First-principles data

With PBE, we obtain for CuZnS$_2$(010) in Pmc2$_1$, no. 26 (film thickness 19.5 Å) a N(E) within ~0.2 eV of E$_F$ of 0.708 states/eV per atom.

Calculations on a (0001) film of Ag (about 7 Å thick, with Cu for the outermost Ag) with PBEsol+D3(BJ) (remark: doubtful) yield a N(E) within ~0.2 eV of E$_F$ of 0.353 states/eV per atom.

Calculations on RuNiAl$_2$ in P4/mmm, no. 123 with LDA (VWN) yield a N(E) within ~0.2 eV of E$_F$ of 0.347 states/eV per atom and a mean carrier speed at the Fermi energy of 5.389 10⁵ m/s.

With LDA, we obtain for Mn$_3$Ir(0001) in P6$_3$/mmc, no. 194 (film thickness 5.9 Å) (remark: doubtful) a N(E) within ~0.2 eV of E$_F$ of 1.648 states/eV per atom.

Calculations on Ti$_3$CN$_2$(10$\bar{1}$0) in P$\bar{3}$m1, no. 164 (film thickness 10.4 Å) with LDA yield a N(E) within ~0.2 eV of E$_F$ of 0.385 states/eV per atom.

With LDA, we obtain for the (100) surface plane of TiSi (titanium monosilicide) in Cmmm, no. 65 (film thickness 3.6 Å) (remark: doubtful) a N(E) within ~0.2 eV of E$_F$ of 1.003 states/eV per atom.

With PBE+rVV10L, we obtain for a sheet of Fe2AsI in P4mm (2 layers) a N(E) within ~0.2 eV of E$_F$ of 0.615 states/eV per atom, a spin polarization near E$_F$ of 6.65 % and a highest spin moment of any atom of 2.449 μ_B.

With LDA, we obtain for a two-dimensional structure of beta-Bi$_2$Pd (layer number N = 1) a N(E) within ~0.2 eV of E$_F$ of 0.412 states/eV per atom.

Calculations on ordered NbW$_{0.5}$Mo$_{0.5}$(010) in Cmm2, no. 35 (film thickness 4.6 Å) with PBE yield a N(E) within ~0.2 eV of E$_F$ of 1.253 states/eV per atom.

Calculations on the (010) surface of BaSrRh4Ge4 in C2/m (6.3 Å film) with PBEsol (remark: doubtful) yield a N(E) within ~0.2 eV of E$_F$ of 0.525 states/eV per atom.

With PBEsol, we obtain for rhombohedral CrTe2Zn(11-20) surface in #166 (film thickness 3.9 Å) (remark: not the ground state) a N(E) within ~0.2 eV of E$_F$ of 0.397 states/eV per atom, a spin polarization near E$_F$ of 99.97 % and a highest spin moment of any atom of 3.393 μ_B.

With LDA, we obtain for the (11-20) surface of AlB2-type ZrB2 in P6/mmm (7.8 Å film) (remark: doubtful: the k-mesh, or the interpolation on it, may be too coarse) a N(E) within ~0.2 eV of E$_F$ of 0.438 states/eV per atom.